h-BN [P6_3/mmc], N vacancy, at the measured lattice, charge +1, atom: B with 2 N at 1.41 to 1.42 Å, 1.5 Å from the defect; HSE06 ΔSCF on r2SCAN geometries (remark: such values missed their lab check, which had only other elements); B 1s core-level shift (CLS) referenced to the ideal bulk crystal: 1.67 eV
clean Si(100)-p(2×2) with buckled dimers, B atom (in B2H6; bonded to 3 H, and to Si of the surface) of reacted B2H6 (rearranged), θ = 0.85 nm⁻²; PBEsol ΔSCF on r2SCAN+rVV10 geometries (remark: not checked against measurements; other products may be lower); B 1s core-level shift with respect to B bound to 4 H and another B in gaseous B2H6: -3.39 eV
amorphous Si3N4 with areal densities of 4.3 × 10¹⁴ NH2/cm² and 4.3 × 10¹⁴ NH/cm², B atom (in B2H6; bonded to 4 H) of reacted B2H6 (rearranged), θ = 0.86 nm⁻²; HSE06 ΔSCF on r2SCAN+rVV10 geometries (remark: not checked against measurements; one small patch, and a learned potential made the glass; the surface is metastable, as it has a lower form; other products may be lower); B 1s core-level shift with respect to B bound to 4 H and another B in gaseous B2H6: -4.47 eV
zinc-blende GaAs [F-43m], defect pair of a B substitutional on Ga and an O substitutional on As, charge -1, atom: B with 1 O at 1.31 Å and 2 As at 2.13 Å, part of the defect; r2SCAN ΔSCF (remark: such values missed their lab check, which had only other elements; one k-point can split like atoms by about 0.3 eV); B 1s binding energy minus that of boron substituting for gallium in charge state 0: 0.35 eV; initial-state contribution to the B 1s core-level shift relative to substitutional B on the Ga site in charge state 0: -0.35 eV; B 1s XPS shift due to final-state effects (referenced to boron substituting for gallium in the 0 charge state): 0.70 eV